Q: What does r2SCAN meta-GGA give for a Si dangling bond with mixed back-bonding (two C, one N) near nitrided-SiO2-covered 4H-SiC(11-20) (0.6 Å into the 4H-SiC from interface 2, total charge +1, reaction: Si-H + H in a bond of the channel → bare Si + H2) (remark: one path at one site in one model; the bonds that change differ from those named; the same calculation in HSE06 missed its lab check)?
A: The energy of the initial state relative to the neutral dangling bond alone, H2 in the gas and a hole at the valence edge of 4H-SiC is -1.03 eV, the energy of the transition state relative to the neutral dangling bond alone, H2 in the gas and a hole at the valence edge of 4H-SiC is -0.10 eV and the energy of the final state relative to the neutral dangling bond alone, H2 in the gas and a hole at the valence edge of 4H-SiC is -1.12 eV.